Computed values

(30-31)[1-210] symmetrical tilt boundary in hexagonal close-packed titanium by r2SCAN (remark: this method missed its lab check) -> grain-boundary energy γ$_{GB}$ 0.61 J/m^2, interfacial excess volume per unit area 0.15 Å